Calculations on the band of the rock of CH3 bonded to Si (the highest in wavenumber of 3 such; 3 modes per cell) at the reacting site after the step O-H* + SiMe3(NMe2) → O-SiMe3* + HNMe2 on silicon (111) surface terminated with one OH group per outermost atom (1.2 nm² surface cell) with r²SCAN+rVV10 (remark: an idealized termination; the product may have lower forms) yield a share of the named motion in the band of 73 %. With r²SCAN+rVV10, we obtain for the band of the bend of NH bonded to two Si (mixed with the antisymmetric Si-N stretch of NH bonded to two Si; one mode per cell) at the reacting site after the step O-H* + Hf(NMe2)4 → O-Hf(NMe2)3* + HNMe2 on β-Si3N4(0001) with surface densities of 6.0 nm⁻² for OH and 6.0 nm⁻² for NH (1.5 nm² surface cell) (remark: the product may have lower forms) a share of the named motion in the band of 74 %.